Calculated properties

Al2S3 (aluminum sulfide) in I4_1/amd by r2SCANh -> D_calc 2.69 g/cm^3; vs measured: Al2S3 (hexagonal, P63mc): density 2.37 g/cm³
Y2Si2O7 in Cm by r2SCAN -> D_calc 3.81 g/cm^3, energy of cohesion 6.68 eV/atom; vs measured: Y2Si2O7 (phase not stated): density 4.06 g/cm³
NF3 (nitrogen trifluoride) in P2_13 by r2SCAN+rVV10 -> D_calc 2.04 g/cm^3, E_hull (compound itself excluded from the hull) 10 meV atom⁻¹, energy of cohesion 2.39 eV/atom
AgZn2AlO4 in I-42m by r2SCAN -> D_calc 5.65 g/cm^3, E_hull (compound itself excluded from the hull) 91 meV atom⁻¹, energy of cohesion 4.41 eV/atom
Sr2AgInAsPH2 in R3m by r2SCAN -> D_calc 4.78 g/cm^3, E_hull (compound itself excluded from the hull) 78 meV atom⁻¹, energy of cohesion 3.11 eV/atom
BaPbAl4O8 in Ama2 by r2SCAN -> D_calc 4.70 g/cm^3, E_hull (compound itself excluded from the hull) 18 meV atom⁻¹, energy of cohesion 6.01 eV/atom
Zr2Nb3Co4CuSn5 in I-4m2 by r2SCAN -> D_calc 8.26 g/cm^3, energy of cohesion 5.03 eV/atom
Ag3Cu8AuO6 in P-1 by r2SCAN+U -> D_calc 7.17 g/cm^3, E_hull (compound itself excluded from the hull) 107 meV atom⁻¹
BaAu6In4 in P-6 by r2SCAN -> D_calc 11.97 g/cm^3, E_hull (compound itself excluded from the hull) 34 meV atom⁻¹, energy of cohesion 3.34 eV/atom, total DOS at the Fermi energy 0.44 per eV per atom
NaVWO6 in F-43m by r2SCAN+U -> D_calc 5.55 g/cm^3, E_hull (compound itself excluded from the hull) 124 meV atom⁻¹
Sr2CaLaIr in P4/mmm by r2SCAN -> D_calc 4.50 g/cm^3, E_hull (compound itself excluded from the hull) 41 meV atom⁻¹, energy of cohesion 3.64 eV/atom, total DOS at the Fermi energy 0.65 per eV per atom
CoNi2Pt2 in C2/m by r2SCAN+rVV10 -> D_calc 14.95 g/cm^3, E_hull (compound itself excluded from the hull) 38 meV atom⁻¹, energy of cohesion 5.50 eV/atom, total DOS at the Fermi energy 1.01 per eV per atom